{"compound": "CaSiN2", "space_group": "Pna21", "system": "O substituting for N (site 1 of 2), 1 in 16", "method": "r2SCAN", "substitutional energy [eV]": -0.56}
{"compound": "hexagonal HfZrCS", "space_group": "P-6m2, no. 187", "system": "Ge substituting for C, 1-in-8 replacement", "method": "r2SCAN", "substitutional energy [eV]": 2.73}
{"compound": "tetragonal ScPd9Ag2", "space_group": "P4/mmm, no. 123", "system": "Cd substituting for Ag, 1-in-8 replacement", "method": "PET-OMat-S (machine-learned potential)", "substitutional energy [eV]": -0.82}
{"compound": "tetragonal InTe (indium(II) telluride)", "space_group": "I4/mcm, no. 140", "system": "Sr substituting for In (4-fold site), 1-in-16 replacement", "method": "WC", "remark": "doubtful: it includes the strain energy of another functional's geometry", "substitutional energy [eV]": -2.04}
{"compound": "Zr3Te2", "space_group": "I4/mmm", "system": "I substituting for Te, 1 in 10", "method": "BEEF-vdW", "substitutional energy [eV]": 0.45}
{"compound": "tetragonal Ba2SrCa", "space_group": "P4mm, no. 99", "system": "Mg substituting for Ba (next to 8 Ba, 4 Ca and 2 Sr), 1-in-16 replacement", "method": "MACE-MPA-0 (machine-learned potential)", "remark": "doubtful: it relaxed to a cell whose proportions differ from the given one's by over 8%", "substitutional energy [eV]": 0.28}
{"compound": "tetragonal Pt3Al", "space_group": "P4/mbm, no. 127", "system": "Sc substituting for Al, 1-in-8 replacement", "method": "vdW-DF-cx", "remark": "doubtful: it includes the strain energy of another functional's geometry", "substitutional energy [eV]": -1.14}
{"compound": "orthorhombic Ga2Al2PAs3", "space_group": "Amm2, no. 38", "system": "Sn substituting for Al (next to 2 As and 2 P), 1-in-8 replacement", "method": "PBEsol", "remark": "doubtful", "substitutional energy [eV]": 1.60}
{"compound": "MgBeCd2Te4", "space_group": "P1", "system": "P substituting for Te (site 1 of 4), 1 in 16", "method": "HSE06", "remark": "doubtful: it includes the strain energy of another functional's geometry", "substitutional energy [eV]": 2.02}
{"compound": "orthorhombic LiSrBi", "space_group": "Pnma, no. 62", "system": "Na substituting for Sr, 1-in-8 replacement", "method": "PBEsol", "substitutional energy [eV]": 1.47}
{"compound": "monoclinic Ge5Si3C6", "space_group": "Cm, no. 8", "system": "P substituting for Ge (site 5 of 5), 1-in-20 replacement", "method": "LDA", "remark": "doubtful: it includes the strain energy of another functional's geometry", "substitutional energy [eV]": 0.23}
{"compound": "B3 beryllium selenide", "system": "Co substituting for Be, 1-in-16 replacement", "method": "PBEsol", "substitutional energy [eV]": 2.13}
{"compound": "Ga4PAs3", "space_group": "P-4m2", "system": "Si substituting for P, 1 in 4", "method": "LDA", "remark": "doubtful: it includes the strain energy of another functional's geometry", "substitutional energy [eV]": 1.47}
{"compound": "orthorhombic RuRh2NiAl4", "space_group": "Amm2, no. 38", "system": "Co substituting for Ni, 1-in-4 replacement", "method": "PBEsol", "substitutional energy [eV]": 0.04}
{"compound": "orthorhombic IrBi3O7", "space_group": "Cmcm, no. 63", "system": "Se substituting for Bi (4-fold site), 1-in-12 replacement", "method": "r²SCAN-L", "remark": "doubtful: it includes the strain energy of another functional's geometry", "substitutional energy [eV]": 3.28}
{"compound": "trigonal Mg3Pb3P2TeO14", "space_group": "P321, no. 150", "system": "F substituting for O (site 3 of 3), 1-in-28 replacement", "method": "r2SCAN", "remark": "doubtful: two programs disagree under PBEsol", "substitutional energy [eV]": 1.41}
{"compound": "monoclinic Sc3Cu2Ga9", "space_group": "C2/m, no. 12", "system": "Hf substituting for Sc (next to 2 Cu and 10 Ga), 1-in-6 replacement", "method": "PBEsol", "substitutional energy [eV]": 0.73}
{"compound": "rhombohedral BaPdZn2", "space_group": "R3m, no. 160", "system": "Ga substituting for Zn (site 2 of 2), 1-in-16 replacement", "method": "r2SCAN", "substitutional energy [eV]": -0.28}
{"compound": "orthorhombic K2LiSb", "space_group": "Cmcm, no. 63", "system": "Co substituting for Li, 1-in-8 replacement", "method": "HSE06", "substitutional energy [eV]": 0.64}
{"compound": "monoclinic MgCd4S3Se2", "space_group": "Cm, no. 8", "system": "Pb substituting for Cd (site 4 of 4), 1-in-16 replacement", "method": "PBEsol", "remark": "doubtful: it relaxed to a cell whose proportions differ from the given one's by over 8%", "substitutional energy [eV]": 0.86}
{"compound": "hexagonal CaPd2Ga3", "space_group": "P6/mmm, no. 191", "system": "Ta substituting for Ca, 1-in-6 replacement", "method": "BEEF-vdW", "remark": "doubtful: it includes the strain energy of another functional's geometry", "substitutional energy [eV]": 2.43}
{"compound": "tetragonal Pt6CuSb", "space_group": "P4/mmm, no. 123", "system": "Rh substituting for Pt (next to 4 Cu and 8 Pt), 1-in-24 replacement", "method": "r2SCAN", "substitutional energy [eV]": 0.26}
{"compound": "tetragonal CdZnSi2P4", "space_group": "I-4, no. 82", "system": "Au substituting for Cd, 1-in-5 replacement", "method": "r²SCAN+D4", "substitutional energy [eV]": 1.04}
{"compound": "tetragonal TiAlN2", "space_group": "I-42d, no. 122", "system": "Zn substituting for Al, 1-in-8 replacement", "method": "HSE06", "remark": "doubtful: the cells may differ in a second way, such as a distortion that only some of them made, so their differences needn't come from the stated change", "substitutional energy [eV]": 1.21}